compound & space group & system & theory & remark & result \\
\hline
tetragonal (P42/nmc) Hf0.5Zr0.5O2 with Ce on 6.25% of the cation sites & - & clamped to the polar phase's (111) plane at 0% biaxial strain, in its own lowest orientation, one quasi-random Hf15Zr15Ce2O64 cell & HSE06 on r²SCAN+rVV10 geometries & not checked against measurements & calculated band-gap energy (counting any defect levels) 4.28 eV \\
thermal ALD of Rh on Rh(111) from RhCp(CO)2, then H2O & - & doses: 10 Pa for 2 s then 100 Pa for 10 s, with 5 s purges & a mean-field microkinetic model on r²SCAN+rVV10//rev-vdW-DF2 (worse than guessing on published processes) & this model missed its lab check; the model has no sink for the precursor's carbon, so any that stays limits growth; the slab's lower magnetic state isn't used; no growth of Rh, with solid C favoured; that may be false, as this functional puts deposition too far uphill & net GPC (Rh, 200 °C) 0.00 atoms/nm²; net GPC (Rh, 300 °C) 0.00 atoms/nm² \\
reaction Co(acac)3* → Co(CH3C(O)CHC(CH2)O)(acac)2* + H* on Al/Co-terminated CoAl(110) & - & acac: acetylacetonate & optB88-vdW//rev-vdW-DF2 & this method puts whole depositions too far uphill; close to its periodic image, so may depend on the cell's size & ΔE of reaction with adsorbates at infinite separation -1.11 eV \\
amorphous In-Zn oxide (In:Zn = 1:1) & - & O atom (bonded to 3 In and 1 Zn; 3.05 Å from the defect) at an O vacancy (charge +2; the missing O was bonded to 2 In and 1 Zn; nearest metals In at 2.0 Å, In at 2.1 Å, Zn at 2.8 Å, Zn at 3.3 Å and Zn at 3.5 Å) & r²SCAN & not checked against measurements; a learned potential made the glass; without the cell's charged background, about 0.2 eV higher per unit of positive charge; with the core hole its sign may differ & initial-state O 1s core-level shift (CLS) from the mean O binding energy in the defect-free film 0.28 eV; initial-state chemical shift of the O 1s XPS binding energy from the same atom's defect-free value 0.18 eV \\
decomposition of surface-bound Ru(CH$_2$CHCH$_2$)$_2$ to surface-bound Ru(CH$_2$CHCH$_2$)(CH$_2$CHCH) and hydrogen adatom on Ru(0001) & - & - & harmonic transition-state theory on r²SCAN+rVV10//rev-vdW-DF2 & the same calculation in rev-vdW-DF2 missed its lab check on barriers; the barrier may be far too high, as the path may not begin at the reactant's lowest pose & base-10 logarithm of the forward reaction rate constant in s⁻¹ at 200 °C 8.2; base-10 logarithm of the forward reaction rate constant in s⁻¹ at 300 °C 9.1; base-10 logarithm of the forward reaction rate constant in s⁻¹ at 400 °C 9.8; log10 of the reverse rate constant in s⁻¹ at 300 °C, per site at unit coverages 3.2 \\
a-HfO$_2$ (6.7 OH/nm²) & - & HfCl4 adsorbed on a full inhibitor layer of pyrrole (bound by pyrrole + OH* → C4H4N* + H2O; 3.3 per nm²), 1.19 nm² cell & transition-state theory on r²SCAN+rVV10 & not checked against measurements; one patch of a glass that a learned potential made; with estimated vibrations & Arrhenius activation energy for molecular desorption (250 °C) 0.92 eV; log10(A$_{des}$ / s⁻¹) for molecular desorption at 250 °C 18.2; lg(k$_{des}$/s⁻¹), molecular desorption, T = 150 °C 7.2; lg(k$_{des}$/s⁻¹), molecular desorption, T = 250 °C 9.3; lg(k$_{des}$/s⁻¹), molecular desorption, T = 350 °C 10.7 \\
splitting of the SiF$_2$-Si bond by F⁻ at a (100)-type edge atom of a water-solvated ten-atom silicon cage with dangling bonds saturated by hydrogen & - & 3 further explicit waters, etchant at 1 mol/L, associative path & PBE0-D3(BJ)/SMD//B3LYP-D4 & this method missed its lab check; no saddle was found, so a constrained structure stands in for it; in ωB97M-V/SMD it lies below a neighboring minimum, so is no barrier from that side & relative Gibbs energy of TS1 (Si-F formation, 25 °C, separated reactants taken as zero) 38.8 kJ/mol \\
YAl$_3$N$_4$ & Cm, monoclinic & Hf-on-Y substitution, an ordered alloy & HSE06 & - & d$_{NN}$(Hf–N) at q = +1 1.99 Å; Hf displacement from the ideal lattice site, charge state +1 0.01 Å \\